| Crystal | Space group | System | Functional | Remark | Result |
|---|---|---|---|---|---|
| rhombohedral CaLaPTe | R3m, No. 160 | - | GGA-PBEsol | without LO-TO splitting | highest Γ-point phonon frequency 235 1/cm |
| tetragonal Cs2MoOF5 | I4mm, No. 107 | - | optB88-vdW | - | magnetic moment 0.11 μB/atom |
| monoclinic Ta2Se3 | P21/m, No. 11 | - | GGA-PBEsol | - | volume 19.4 Å3/atom |
| hexagonal RuPd5 | P-62m, No. 189 | - | PBEsol+DMFT | - | max. long-lived d moment (PM state) 1.331 μB; instantaneous d-shell moment (maximum over sites) 1.981 μB; mass enhancement m*/m 1.810 |
| tetragonal Pb6HgSe7 | I4/mmm, No. 139 | - | SevenNet-0 (machine-learned potential) | - | volume 29.5 Å3/atom |
| trigonal GaAlPN | P3m1, No. 156 | - | GGA-PBEsol | - | volume 15.4 Å3/atom |
| tetragonal Ti3Zn2Ga | P4/mmm, No. 123 | +1.5% biaxial strain parallel to (001) | AM05 | - | calculated energy band gap 0.00 eV |
| Zn2HgGe3As6 | C2 | - | HSEsol | - | volume 22.9 Å3/atom |
| orthorhombic AlInGa2As3Sb | Amm2, No. 38 | +3% biaxial strain parallel to (001) | r²SCAN | - | volume 26.5 Å3/atom |
| monoclinic Ba2LiMgAu4Zn4 | C2/m, No. 12 | - | r²SCAN+rVV10 | - | D(E) averaged from about 0.4 eV below to about 0.4 eV above EF 0.427 states/eV per atom |
| monoclinic GeSiCSn | Cc, No. 9 | pressurized to 10 GPa | SG4 | - | wavenumber of the lowest-lying optical phonon at the Brillouin zone centre (negative if imaginary) 79.96 1/cm |
| cubic SrCa3O4 | Pm-3m, No. 221 | - | r²SCAN+D3(BJ)-ATM | - | wavenumber of the lowest-lying optical phonon at the Brillouin zone centre (negative if imaginary) 152.6 1/cm; one-third of the trace of the high-frequency dielectric tensor 3.532; direction-averaged n(0) 1.879; optical anisotropy Δn (ne − no) 0.000 |